{"formula": "interstitial C near the interface of SiO2 on the polar faces of 4H-SiC (model 3)", "case": "1.5 Å into the 4H-SiC from interface 1, the Si face, (0001), of 4H-SiC against SiO2, bonded to 2 C + 1 Si at charge +2, bonded to 1 C + 3 Si at charge -2", "xc": "TASK", "remark": "one site in one model; the defect moves or rebonds away from this site; its depth differs with its charge; the same calculation in HSE06 missed its lab check", "transition level above valence band of 4H-SiC (+1/0) [eV]": 1.18}